First-principles data

Compound, Space group, Case, Method, Remark, Result
W2.5V2.5Si3, #140, random solid solution, DFT (r2SCAN), -, mixing energy -40.8 meV/atom; interaction parameter -0.261 eV per shared site; density 10.27 g/cm³; volume above Vegard's law 0.2 %
corundum (Al2O3), -, (Zr_{Al} + Ge_{Al}) complex, hybrid DFT (HSE06), some electrons of Ge_Al–Zr_Al(-4) may be the host's own; Ge_Al–Zr_Al(-4) may not be converged; the host may rearrange around Ge_Al–Zr_Al(-4); some electrons of Ge_Al(-3) may be the host's own, binding energy (positive if they attract) (Fermi level at the conduction band's bottom) 0.99 eV
Br1 H1 Se1 Zr1, #160, -, r²SCAN+rVV10, -, computed least direct gap 2.22 eV
monoclinic HfO2, P21/c, N on O's site next to Ti on Hf's site, DFT (r2SCAN), the host may rearrange around N_O–Ti_Hf(+5), metastable transition level above valence band (+5/+4) 0.19 eV
HoCuS2, Pnma, Cu on Ho's site, r²SCAN with HSE06 band edges, further charges may be stable; 4f levels left out, transition level above valence band (-1/-2) 1.07 eV; transition level below conduction band (-1/-2) 1.56 eV
Al4 As1 Sb3(210) surface, #215, "terminated by half a layer of SbAs over Al, from the bulk band edges", hybrid DFT (HSE06), -, electron affinity 4.07 eV
NaY(PO4)F, C2/m, self-trapped electron, DFT (r2SCAN), -, trapping energy 0.38 eV; level below conduction band 1.49 eV; distortion energy 1.11 eV
Mo1 O7 Se1 Zn2(001) surface, #4, "terminated by ZnO over O, from the bulk band edges", hybrid DFT (HSE06), -, electron affinity 3.40 eV